| formula | case | functional | remark | result |
|---|---|---|---|---|
| chlorine-passivated silicon (110) surface | neutral P atom on Si's site, in-plane supercell area 1.25 nm² | HSE06-D3(BJ)//r²SCAN+rVV10 | r2SCAN+rVV10 missed its lab check; includes the strain of a crowded layer; its electronic state is in doubt | surface segregation energy from the 6th atomic layer, negative if favorable 0.42 eV; segregation energy from the 6th to the 2nd atomic layer, negative if favorable -0.05 eV; E_seg(6→3), negative = favourable 0.05 eV; E_seg(6→4), negative = favourable 0.02 eV; segregation energy from the sixth atomic layer to the top atomic layer, with that site's Cl gone to the gas as ½ Cl2 (negative if favourable) 0.21 eV |
| hydrogen-passivated germanium (110) surface | neutral Sn atom on Ge's site, in-plane supercell area 1.36 nm² | r²SCAN+rVV10 | this method missed its lab check | surface segregation energy from the 6th atomic layer, negative if favorable 0.04 eV; segregation energy from the 6th to the 2nd atomic layer, negative if favorable -0.05 eV; E_seg(6→3), negative = favourable -0.01 eV; E_seg(6→4), negative = favourable -0.01 eV |
| clean GaN(10-10) under +3.0% biaxial strain | neutral Al atom on Ga's site, in-plane supercell area 1.40 nm² | ωB97M-V//r²SCAN+rVV10 | r2SCAN+rVV10 missed its lab check | surface segregation energy from the 6th atomic layer, negative if favorable 0.31 eV; segregation energy from the 6th to the 2nd atomic layer, negative if favorable -0.10 eV; E_seg(6→3), negative = favourable 0.05 eV; E_seg(6→4), negative = favourable 0.00 eV |
| bare GaAs(110) surface | neutral P atom on As's site, in-plane supercell area 1.35 nm² | RPBE//r²SCAN+rVV10 | r2SCAN+rVV10 missed its lab check | surface segregation energy from the 6th atomic layer, negative if favorable 0.23 eV; segregation energy from the 6th to the 2nd atomic layer, negative if favorable 0.01 eV; E_seg(6→3), negative = favourable 0.04 eV; E_seg(6→4), negative = favourable 0.00 eV |
| chlorine-passivated silicon (110) surface | neutral In atom on Si's site, in-plane supercell area 1.25 nm² | RPBE//r²SCAN+rVV10 | r2SCAN+rVV10 missed its lab check; includes the strain of a crowded layer | surface segregation energy from the 6th atomic layer, negative if favorable -0.31 eV; segregation energy from the 6th to the 2nd atomic layer, negative if favorable -0.08 eV; E_seg(6→3), negative = favourable -0.08 eV; E_seg(6→4), negative = favourable -0.06 eV; segregation energy from the sixth atomic layer to the top atomic layer, with that site's Cl gone to the gas as ½ Cl2 (negative if favourable) 0.27 eV |
| clean InP(001)-(2×4) with surface heterodimers | neutral Si atom on In's site, in-plane supercell area 2.77 nm² | RPBE//r²SCAN+rVV10 | r2SCAN+rVV10 missed its lab check | surface segregation energy from the 6th atomic layer, negative if favorable 0.20 eV; segregation energy from the sixth atomic layer to the second atomic layer (a fourfold site next to one cation) (negative if favourable) -0.26 eV; segregation energy from the sixth atomic layer to the second atomic layer (a fourfold site next to two cations) (negative if favourable) -0.17 eV; segregation energy from the sixth atomic layer to the second atomic layer (a threefold site next to one cation) (negative if favourable) 0.02 eV; E_seg(6→4), negative = favourable -0.41 eV |
| bare GaN(10-10) surface | neutral Sn atom on Ga's site, in-plane supercell area 1.32 nm² | RPBE//r²SCAN+rVV10 | r2SCAN+rVV10 missed its lab check; the reference has a trapped carrier, so it depends on that one's depth | surface segregation energy from the 6th atomic layer, negative if favorable -1.71 eV; segregation energy from the 6th to the 2nd atomic layer, negative if favorable -0.77 eV; E_seg(6→3), negative = favourable -0.30 eV; E_seg(6→4), negative = favourable -0.26 eV |
| bare GaN(10-10) surface | neutral Be atom on Ga's site, in-plane supercell area 1.32 nm² | HSE06-D3(BJ)//r²SCAN+rVV10 | r2SCAN+rVV10 missed its lab check; a carrier lies partly on the slab's underside; may include the trapping of the dopant's carrier | surface segregation energy from the 6th atomic layer, negative if favorable -2.06 eV; segregation energy from the 6th to the 2nd atomic layer, negative if favorable -0.78 eV; E_seg(6→3), negative = favourable -0.62 eV; E_seg(6→4), negative = favourable -0.32 eV |
| bare InN(10-10) surface | neutral O atom on N's site, in-plane supercell area 1.61 nm² | rev-vdW-DF2//r²SCAN+rVV10 | r2SCAN+rVV10 missed its lab check | surface segregation energy from the 6th atomic layer, negative if favorable -0.69 eV; segregation energy from the 6th to the 2nd atomic layer, negative if favorable 0.11 eV; E_seg(6→3), negative = favourable -0.25 eV; E_seg(6→4), negative = favourable 0.00 eV |
| bare GaN(10-10) surface | neutral P atom on N's site, in-plane supercell area 1.32 nm² | RPBE//r²SCAN+rVV10 | r2SCAN+rVV10 missed its lab check | surface segregation energy from the 6th atomic layer, negative if favorable -2.26 eV; segregation energy from the 6th to the 2nd atomic layer, negative if favorable -0.49 eV; E_seg(6→3), negative = favourable -0.38 eV; E_seg(6→4), negative = favourable -0.06 eV |
| bare GaN(10-10) surface | neutral Ge atom on Ga's site, in-plane supercell area 1.32 nm² | HSE06-D3(BJ)//r²SCAN+rVV10 | r2SCAN+rVV10 missed its lab check; the reference has a trapped carrier, so it depends on that one's depth | surface segregation energy from the 6th atomic layer, negative if favorable -1.11 eV; segregation energy from the 6th to the 2nd atomic layer, negative if favorable -1.03 eV; E_seg(6→3), negative = favourable -0.25 eV; E_seg(6→4), negative = favourable -0.34 eV |
| bare AlN(10-10) surface | neutral In atom on Al's site, in-plane supercell area 1.23 nm² | RPBE//r²SCAN+rVV10 | r2SCAN+rVV10 missed its lab check | surface segregation energy from the 6th atomic layer, negative if favorable -0.88 eV; segregation energy from the 6th to the 2nd atomic layer, negative if favorable -0.03 eV; E_seg(6→3), negative = favourable -0.17 eV; E_seg(6→4), negative = favourable -0.03 eV |
| chlorine-passivated silicon (110) surface | neutral C atom on Si's site, in-plane supercell area 1.25 nm² | rev-vdW-DF2//r²SCAN+rVV10 | r2SCAN+rVV10 missed its lab check; includes the strain of a crowded layer | surface segregation energy from the 6th atomic layer, negative if favorable -0.13 eV; segregation energy from the 6th to the 2nd atomic layer, negative if favorable -0.69 eV; E_seg(6→3), negative = favourable -0.22 eV; E_seg(6→4), negative = favourable -0.09 eV |
| clean GaN(10-10) under −3.0% biaxial strain | neutral O atom on N's site, in-plane supercell area 1.24 nm² | RPBE//r²SCAN+rVV10 | r2SCAN+rVV10 missed its lab check; the reference has a trapped carrier, so it depends on that one's depth | surface segregation energy from the 6th atomic layer, negative if favorable -1.68 eV; E_seg(6→4), negative = favourable -0.20 eV |
| clean InN(10-10) | neutral Mg atom on In's site, 1.61 nm² cell | rev-vdW-DF2//r²SCAN+rVV10 | r2SCAN+rVV10 missed its lab check; may include the trapping of the dopant's carrier | surface segregation energy from the 6th atomic layer, negative if favorable -0.55 eV; segregation energy from the 6th to the 2nd atomic layer, negative if favorable 0.08 eV; E_seg(6→3), negative = favourable -0.11 eV; E_seg(6→4), negative = favourable 0.09 eV |
| clean InP(110) | neutral Zn atom on In's site, 1.47 nm² cell | HSE06-D3(BJ)//r²SCAN+rVV10 | r2SCAN+rVV10 missed its lab check; its electronic state is in doubt; may include the trapping of the dopant's carrier | surface segregation energy from the 6th atomic layer, negative if favorable -0.47 eV; segregation energy from the 6th to the 2nd atomic layer, negative if favorable -0.25 eV; E_seg(6→3), negative = favourable -0.05 eV; E_seg(6→4), negative = favourable -0.03 eV |
| clean GaN(10-10) | neutral Ca atom on Ga's site, 1.32 nm² cell | HSE06-D3(BJ)//r²SCAN+rVV10 | r2SCAN+rVV10 missed its lab check; includes a rearrangement of the surface | surface segregation energy from the 6th atomic layer, negative if favorable -3.15 eV |
| hydrogen-passivated silicon (110) surface | neutral Pb atom on Si's site, in-plane supercell area 1.25 nm² | ωB97M-V//r²SCAN+rVV10 | r2SCAN+rVV10 missed its lab check | surface segregation energy from the 6th atomic layer, negative if favorable 0.14 eV; segregation energy from the 6th to the 2nd atomic layer, negative if favorable -0.14 eV; E_seg(6→3), negative = favourable -0.04 eV; E_seg(6→4), negative = favourable -0.02 eV |
| bare GaN(10-10) surface | neutral Y atom on Ga's site, in-plane supercell area 1.32 nm² | HSE06-D3(BJ)//r²SCAN+rVV10 | r2SCAN+rVV10 missed its lab check | surface segregation energy from the 6th atomic layer, negative if favorable -1.42 eV; segregation energy from the 6th to the 2nd atomic layer, negative if favorable -0.20 eV; E_seg(6→3), negative = favourable -0.24 eV; E_seg(6→4), negative = favourable -0.03 eV |
| bare GaAs(110) surface | neutral Zn atom on Ga's site, in-plane supercell area 1.35 nm² | HSE06-D3(BJ)//r²SCAN+rVV10 | r2SCAN+rVV10 missed its lab check; its electronic state is in doubt | surface segregation energy from the 6th atomic layer, negative if favorable -0.30 eV; segregation energy from the 6th to the 2nd atomic layer, negative if favorable 0.01 eV; E_seg(6→3), negative = favourable -0.03 eV; E_seg(6→4), negative = favourable -0.02 eV |
| H:Si(110) surface | neutral Al atom on Si's site, A_cell = 1.25 nm² | r²SCAN+rVV10 | this method missed its lab check | segregation energy from the sixth atomic layer to the top atomic layer (negative if favourable) 0.24 eV; segregation energy from the sixth atomic layer to the second atomic layer (negative if favourable) 0.04 eV; segregation energy from the sixth atomic layer to the third atomic layer (negative if favourable) 0.02 eV; segregation energy from the sixth atomic layer to the fourth atomic layer (negative if favourable) -0.01 eV; segregation energy from the sixth atomic layer to the top atomic layer, with that site's H gone to the gas as ½ H2 (negative if favourable) -0.08 eV |
| hydrogen-passivated silicon (110) surface | neutral Te atom on Si's site, in-plane supercell area 1.25 nm² | HSE06-D3(BJ)//r²SCAN+rVV10 | r2SCAN+rVV10 missed its lab check | surface segregation energy from the 6th atomic layer, negative if favorable 0.92 eV; E_seg(6→3), negative = favourable 0.08 eV; E_seg(6→4), negative = favourable -0.01 eV |
| H-covered Si(110) | neutral Bi atom on Si's site, 1.25 nm² cell | r²SCAN+rVV10 | this method missed its lab check | surface segregation energy from the 6th atomic layer, negative if favorable 0.09 eV; segregation energy from the 6th to the 2nd atomic layer, negative if favorable 0.02 eV; E_seg(6→3), negative = favourable 0.01 eV; E_seg(6→4), negative = favourable -0.02 eV; segregation energy from the sixth atomic layer to the top atomic layer, with that site's H gone to the gas as ½ H2 (negative if favourable) -1.51 eV |